First-principles data

Calculations on the gas-phase dissociative electron attachment e⁻ + SiOF2 → SiF2 + O⁻ with r²SCAN-D4//ωB97X-D3(BJ) (remark: not checked against measurements) yield a thermochemical threshold Eth(0 K) of 3.93 eV. Calculations on a surface Ru atom (bonded to 9 Ru, and to N and Ta of the adsorbate; 0.2 Å above the adsorbate-free surface's top heavy atom; one of 3 alike) beside the adsorbed product of the step Ta(NMe2)5 → Ta(NMe2)4* + NMe2* on bare (0001)-oriented ruthenium surface (coverage 0.99 per nm²) with r²SCAN on r²SCAN+rVV10 geometries (remark: the product may have lower forms) yield an initial-state Bader charge of Ru (no core hole) of -0.01 e and a Bader charge of Ru with the core hole (hole charge included) of -0.27 e. With r²SCAN+rVV10, we obtain for one Ne atom in a-SiO2 (at one cell's bottleneck, in a ring of 9 Si and 9 O atoms, centred 2.62 Å from the nearest atom of the undisturbed glass, closest contact Ne to O 2.69 Å) (remark: a learned potential made the glass) a diffusion jump length λ of 3.6 Å, a max net atomic shift over the hop (glass atoms only) of 0.0 Å, a single-jump Ea from the less stable side (coarser settings) of 0.06 eV and a single-hop migration barrier from the deeper site (coarser settings) of 0.09 eV. Calculations on the point defect Be_Si in silicon (Si) (in its lowest form at each charge) with HSE yield a formation enthalpy change ΔHf of the defect (q = -1, EF = E_VBM) at -1.5% hydrostatic volumetric strain of -64 meV, a formation enthalpy change ΔHf of the defect (q = -1, EF = E_VBM) at +1.5% hydrostatic volumetric strain of 56 meV, a formation energy shift for q = -1 at EF = EV under -2% in-plane biaxial strain on (001), energetically preferred orientation of -298 meV, a formation energy shift for q = -1 at EF = EV under +2% in-plane biaxial strain on (001), energetically preferred orientation of -154 meV, a formation enthalpy change of the defect in charge state -1 with uniaxial loading along [110] to -1% strain, preferred orientation, Fermi energy at the valence-band edge of -152 meV and a formation enthalpy change of the defect in charge state -1 with uniaxial loading along [110] to +1% strain, preferred orientation, Fermi energy at the valence-band edge of -41 meV. With r²SCAN, we obtain for an O atom (bonded to 1 In and 3 Zn; 2.74 Å from the defect) at an O vacancy (charge +2; the missing O was bonded to 2 In and 2 Zn; nearest metals Zn at 2.5 Å, Zn at 2.5 Å, In at 2.5 Å, In at 3.0 Å and Zn at 3.1 Å) in amorphous In-Ga-Zn oxide (In:Ga:Zn = 2:1:3) (remark: such values missed their lab check; a learned potential made the glass) a ¹⁷O NMR quadrupolar coupling parameter C_Q of -2.89 MHz and an asymmetry ηQ of the quadrupole coupling tensor of 0.31. Calculations on aqueous-phase [HfCl4(H2O)2] (octahedral, singlet) with ωB97M-V/SMD//B3LYP-D4 with no outer waters yield an IAO-derived charge on the hafnium atom of 1.26 e, a mean IAO charge of the coordinated chlorine atoms of -0.43 e, a ⟨q_IAO⟩ of the H₂O ligands of 0.23 e and a charge of the most positive hydrogen atom in the intrinsic atomic orbital basis of 0.453 e. Calculations on [Ga(C5H7O2)(OH)(H2O)3]⁺(aq) (octahedral, singlet, ligand bound by 2 carbonyl O; ligand, in any protonation state: acetylacetonate) with ωB97M-V/SMD//B3LYP-D4 with no outer waters yield an IAO-derived charge on the gallium atom of 1.32 e, an intrinsic atomic orbital charge on the acetylacetonate ligand of -0.37 e, a hydroxide ligand IAO charge of -0.56 e, a ⟨q_IAO⟩ of the H₂O ligands of 0.21 e and a charge of the most positive hydrogen atom in the intrinsic atomic orbital basis of 0.442 e. With r²SCAN+rVV10, we obtain for the reaction O-GaMe2* + H2O → O-GaMe(OH)* + CH4 (co-reactant's ligand exchange; following O-H* + GaMe3 → O-GaMe2* + CH4; the grafted Ga is bonded to two O of the surface) on amorphous InGaZnO4 with 6.9 OH groups per square nanometer (1.16 nm² cell) (remark: not checked against measurements; one patch of a glass that a learned potential made; other bonds change too) a reaction energy after desorption of the gaseous product, relative to the separated reactants of -0.86 eV, a reaction energy ΔE, separated reactants → adsorbed products (before desorption) of -1.09 eV and a desorption energy of the gas-phase product of 0.23 eV. With r²SCAN ΔSCF on HSE06 geometries, we obtain for the mean line of the regular Ge atoms inside the Si0.75Ge0.25 in a stack of nitrided SiO2 on Si0.75Ge0.25(110) strained to Si (remark: one small model of the interface) a Ge 2p binding energy measured from the Si0.75Ge0.25 valence-band maximum minus that of gaseous GeH4 measured from the vacuum level of -7.82 eV. Calculations on the etch step (*N)2(*NH)SiF + H2S(g) → (*N)2SiF(SH)···*NH2 (H2S adding across the Si-N back bond (to *NH)) on β-Si3N4(0001) with 6.0 × 10¹⁴ NH2/cm² and 6.0 × 10¹⁴ NH/cm² (1.50 nm² cell) with rev-vdW-DF2//r²SCAN+rVV10 (remark: not checked against measurements) yield a reactant adsorption energy (negative if bound) of -0.28 eV and a relative energy of the product (separated reactants = 0) of 0.96 eV. With binary-encounter-Bethe (BEB) theory on Hartree-Fock orbitals with an ωB97M-V threshold, we obtain for gaseous RhF (name: rhodium monofluoride) (remark: not checked against measurements; Hartree-Fock's electronic state may differ from DFT's) a k_ion (Maxwellian electrons, kBT = 2 eV) of 1.6e-16 m³/s, a k_ion (Maxwellian electrons, kBT = 3 eV) of 1.3e-15 m³/s, a k_ion (Maxwellian electrons, kBT = 5 eV) of 8.5e-15 m³/s and a k_ion (Maxwellian electrons, kBT = 10 eV) of 4.4e-14 m³/s. With r²SCAN+rVV10, we obtain for Hf0.5Zr0.5O2:Ca (Pca2₁, 6.25% cation-site substitution, 3.12% of O sites vacant for charge balance) ((001) film at -2% biaxial strain, one quasi-random Hf15Zr15Ca2O62 cell, single domain, axis 1 the long one and 3 along the polarization as counted from fluorite) (remark: not checked against measurements) a 33 component of the piezoelectric stress tensor e of -0.68 C/m2, a 31 component of the piezoelectric stress tensor e of 0.01 C/m2, a 32 component of the piezoelectric stress tensor e of -1.79 C/m2, a 15 component of the piezoelectric stress tensor e of 0.10 C/m2 and a 24 component of the piezoelectric stress tensor e of 0.72 C/m2.